Simulation summary

Calculations on In substituting for Sn (site 2 of 8) in Sn8Si7C (Cm) (1 in 24) with r2SCAN (remark: doubtful: it includes the strain energy of another functional's geometry) yield a substitutional energy of 0.2 eV.
Calculations on substitutional W on the Ni site in cubic NiSi2 (nickel disilicide) (Fm-3m, cubic) (1 out of 16) with HSE06 yield a substitutional energy of 1.7 eV.
Calculations on P substituting for Se in Mo2SSeTe2 (P1) (1 in 6) with r²SCANh yield a calculated width of the largest electronic gap close to EF of 0.796 eV and a calculated gap between the highest occupied and lowest unoccupied levels of 0.000 eV.
Calculations on a 2D sheet of monoclinic GaAlSe3 (C2/m, monoclinic) (1L) with HSEsol yield a calculated lowest direct band-gap energy E_dir of 2.665 eV.
With r²SCAN+SOC, we obtain for the (0 1 0) face of orthorhombic Ag3SF2 (Immm, orthorhombic) (7.3 Å thick film) an E_vac − EF of 5.2 eV.
Calculations on substitutional O on the B site in CrB-type nickel monoboride (with 12.5% oxygen) with r2SCAN yield an electronic density of states near the Fermi level (within about 0.4 eV) of 0.366 states/eV per atom.
Calculations on substitutional Ta on the Zr site in rhombohedral Zr2PdAl3 (R-3m, rhombohedral) (1 out of 8) with PET-OMat-S (machine-learned potential) yield a substitutional energy of 0.9 eV.
Calculations on N substituting for O (next to 3 Ge) in TiGeO4 (Pmmm) (3.12% N) with HSE06 yield a unit-cell parameter a of 2.900 Å, a unit-cell parameter b of 6.388 Å, a c of 6.386 Å, a mean dopant-site bond length (CN = 3) of 1.955 Å and a ΔV/V (per-atom volumes) of 0.426 %.
Calculations on substitutional Sb on the As site in trigonal BaZrAs2O8 (P-3, trigonal) (1 out of 6) with r2SCAN yield a unit-cell parameter a of 5.406 Å, a c of 7.641 Å, a mean dopant-site bond length (CN = 4) of 1.868 Å and a ΔV/V (per-atom volumes) of 2.804 %.
Calculations on the (11-20) face of hexagonal ScAgGe (P-6m2, hexagonal) (4.3 Å thick film) with r2SCAN yield an electronic density of states near the Fermi level (within about 0.2 eV) of 0.608 states/eV per atom.
Calculations on monoclinic ordered In0.25Al0.75Sb (Cm, monoclinic) with HSE06 yield a calculated lowest direct band-gap energy E_dir of 1.624 eV.
Calculations on neutral In on the Rh site in tetragonal RhIn2 (I4/mcm, tetragonal) (calculated in a cell of 24 atoms) with HISS yield an electronic density of states near the Fermi level (within about 0.4 eV) of 0.349 states/eV per atom.
With HSE06, we obtain for trigonal ScInAl2N4 (P3m1, trigonal) a calculated width of the largest electronic gap close to EF of 2.194 eV and a calculated gap between the highest occupied and lowest unoccupied levels of 2.194 eV.
With BLYP, we obtain for trigonal CaLa2Te3 (P-3m1, trigonal) (remark: doubtful: it includes the strain energy of another functional's geometry) a ΔEf of -1.6 eV per atom.
Calculations on the (010) surface of RbInP (C2/m) (4.2 Å film) with r2SCAN yield a surface energy of 0.5 J m⁻².
Calculations on the (11-20) surface of BaHfAs2 (R-3m) (8.0 Å film) with r2SCAN yield an electron affinity (EA) of 2.9 eV.
Calculations on the (11-20) face of rhombohedral Al3B2As5 (R3m, rhombohedral) (5.6 Å thick film) with r2SCAN yield an IP of 4.6 eV.
Calculations on a neutral Hf interstitial in Hf2ZrS4Se2 (P3m1) (36-atom cell) with r2SCAN yield a calculated gap between the highest occupied and lowest unoccupied levels of 0.000 eV.
With r²SCAN+rVV10, we obtain for monoclinic Sn4Ge4Se3STe4 (Cm, monoclinic) a mean nearest-neighbor distance dNN(S) of 2.491 Å and a mean nearest-neighbor distance dNN(Se) of 2.572 Å.
Calculations on tetragonal ordered Cd0.2Hg0.8Te (I-4m2, tetragonal) with PET-OMAD-S+D3(BJ) (machine-learned potential) yield a ΔEf of -0.1 eV per atom.
With PBEsol, we obtain for Sb substituting for Sn in Fe3SnC (Pm-3m) (1 in 8) an electronic density of states near the Fermi level (within about 0.4 eV) of 1.052 states/eV per atom.
With PBEsol, we obtain for the (0 0 1) face of monoclinic BiAlTe3 (P2_1/m, monoclinic) (21.4 Å thick film) an electron affinity (EA) of 4.0 eV.
Calculations on substitutional Co on the Ir site in hexagonal Ca5Ir3O12 (P-62m, hexagonal) (1 out of 6) with HSE06 (remark: doubtful: the cells may be in different spin or electronic states, so their differences needn't come from the stated change) yield an electronic density of states near the Fermi level (within about 0.4 eV) of 0.081 states/eV per atom.
Calculations on rhombohedral CsNaTlBi (R3m, rhombohedral) with r2SCAN yield a unit-cell parameter a of 5.313 Å and a c of 20.69 Å.
Calculations on the (10-10) face of trigonal Mg2Pd3Sb (P-3m1, trigonal) (7.8 Å thick film) with LDA yield an electronic density of states near the Fermi level (within about 0.2 eV) of 0.389 states/eV per atom.
Calculations on substitutional Li on the Cu site in a sheet of CuGeO3 (copper germanate) (1 out of 6) with optPBE-vdW yield an E_vac − EF of 6.7 eV.
With r2SCAN, we obtain for the (1 1 0) face of cubic MnCu2In (Fm-3m, cubic) (6.5 Å thick film) (remark: doubtful) an electronic density of states near the Fermi level (within about 0.2 eV) of 0.421 states/eV per atom.
With PBEsol, we obtain for a (100)-oriented slab of TiNi2Al5 (≈8-Å-thick layer with the outermost Al substituted by Pt, indices in the ordered crystal's lattice basis) an electronic density of states near the Fermi level (within about 0.2 eV) of 0.782 states/eV per atom.
With r²SCAN+D3(BJ), we obtain for the (100) surface of AlBP2 (Pmn21) (12.1 Å film) an electron affinity (EA) of 3.8 eV.
With TM, we obtain for orthorhombic TiW2NbO8 (Imm2, orthorhombic) an electronic density of states near the Fermi level (within about 0.4 eV) of 0.439 states/eV per atom.
With r2SCAN, we obtain for the (10-10) face of hexagonal Sc3Ru2NiSn3 (P-62m, hexagonal) (6.4 Å thick film) a surface energy of 1.7 J m⁻².
Calculations on a (10-11)-oriented slab of W3Te4 (~14 Å thick) with PBEsol yield a unit-cell parameter a of 7.043 Å, a unit-cell parameter b of 7.043 Å, an avg. NN distance rNN of 2.700 Å and a thickness between the outermost atoms of 12.42 Å.